{"formula": "Pt3Si", "sg": "C2/m, monoclinic", "case": "(11-1) surface plane", "xc": "r2SCAN", "surface energy [J/m²]": 1.59}